amorphous oxide of In and Zn in the atomic ratio 2:1, O atom (neighbours In at 2.01 Å (which has 4 O), In at 2.07 Å (6 O), In at 2.14 Å (5 O)), sample 2, generated by quenching, no defect introduced by HSE06 ΔSCF on r²SCAN geometries (remark: not checked against measurements; a learned potential made the glass) → core-level O 1s binding-energy shift (relative to its element's mean in the defect-free film) 0.00 eV